Calculated properties

Hf3Ta2Co2 (space group C2/m), at 8 GPa | DFT-PBEsol | mean density of states in a window of roughly ±0.2 eV centred on E_F 0.768 states/eV per atom
rhombohedral ScBi2Se4 (space group No. 166) | rVV10 | mean density of states in a window of roughly ±0.2 eV centred on E_F 0.484 states/eV per atom
Mo (space group P6/mmm) | DFT-HSE06 | mean density of states in a window of roughly ±0.2 eV centred on E_F 0.909 states/eV per atom | average Fermi velocity 5.715 10⁵ m/s
monoclinic Cu2AuIn4 (space group No. 12) | DFT-PBEsol | mean density of states in a window of roughly ±0.2 eV centred on E_F 0.369 states/eV per atom | modulus of rigidity (Hill average) 27.35 GPa | polycrystalline Young's modulus (Hill) 73.74 GPa | ν_H 0.348 | polycrystalline longitudinal sound velocity 3.570 km s⁻¹ | S-wave velocity of the polycrystalline material 1.724 km s⁻¹
tetragonal BaRu2Sb2 (space group No. 139) | DFT-HSE06 | mean density of states in a window of roughly ±0.2 eV centred on E_F 0.251 states/eV per atom
monoclinic AuAg (space group No. 11) | HSEsol | mean density of states in a window of roughly ±0.2 eV centred on E_F 0.240 states/eV per atom | average Fermi velocity 12.78 10⁵ m/s
orthorhombic Pd2Pt6Si (space group No. 71), -1.5% uniaxial strain along [010], other dimensions held | DFT-r2SCAN | mean density of states in a window of roughly ±0.2 eV centred on E_F 0.954 states/eV per atom | E_strain 4.057 meV per atom | stress along the uniaxial loading direction (positive for tension) -6.203 GPa
Hf4Ti2SiGe3 (space group Amm2), +2.4% uniaxial strain along [100], other dimensions held | SOGGA | mean density of states in a window of roughly ±0.2 eV centred on E_F 0.877 states/eV per atom | E_strain 7.002 meV per atom | stress along the uniaxial loading direction (positive for tension) 5.402 GPa
bcc Y (space group Im-3m), at 2 GPa | TM | mean density of states in a window of roughly ±0.2 eV centred on E_F 2.438 states/eV per atom | average Fermi velocity 2.756 10⁵ m/s
orthorhombic FeCoB2 (space group No. 26) | mBEEF | mean density of states in a window of roughly ±0.2 eV centred on E_F 0.315 states/eV per atom | spin polarisation near the Fermi level -49.85 % | largest local spin magnetic moment μ_spin 1.421 μ_B
MoFeGa (space group I4mm) | DFT-HSE06 (remark: doubtful) | mean density of states in a window of roughly ±0.2 eV centred on E_F 0.509 states/eV per atom | average Fermi velocity 4.286 10⁵ m/s | modulus of rigidity (Hill average) 110.1 GPa | polycrystalline Young's modulus (Hill) 285.1 GPa | second-order elastic constant C11 363.1 GPa | second-order elastic constant C12 157.8 GPa
tetragonal CoPt5Cu4 (space group No. 123) | LDA (VWN) | mean density of states in a window of roughly ±0.2 eV centred on E_F 0.919 states/eV per atom | spin polarisation near the Fermi level -19.36 % | largest local spin magnetic moment μ_spin 1.970 μ_B
YTiPt2 (space group P4/mmm) | SCAN+rVV10 | mean density of states in a window of roughly ±0.2 eV centred on E_F 0.656 states/eV per atom | average Fermi velocity 4.396 10⁵ m/s
SrMnSb (space group P4/nmm), at 4.5 GPa | DFT-HSE06 | mean density of states in a window of roughly ±0.2 eV centred on E_F 0.338 states/eV per atom | spin polarisation near the Fermi level -96.55 % | modulus of rigidity (Hill average) 35.88 GPa | polycrystalline Young's modulus (Hill) 90.44 GPa | second-order elastic constant C11 112.5 GPa | second-order elastic constant C12 40.93 GPa
tetragonal Ta3Mn2Pd (space group No. 123) | WC | mean density of states in a window of roughly ±0.2 eV centred on E_F 0.486 states/eV per atom
orthorhombic ZrVW (space group No. 74) | DFT-r2SCAN | mean density of states in a window of roughly ±0.2 eV centred on E_F 1.198 states/eV per atom